DFT results

Compound  Symmetry  Theory  Result
Sc2ZnAl5  Pbam  r2SCAN  average volume of scandium atoms by Bader partitioning 11.5 Å3; average volume of zinc atoms by Bader partitioning 19.2 Å3; average volume of aluminum atoms by Bader partitioning 18.6 Å3
PdSbAs2  No. 12  r2SCAN  energy width ΔE of the hyperbolic window 0.00 eV; average interband dielectric loss factor ε″ over the 800–2500 nm band 34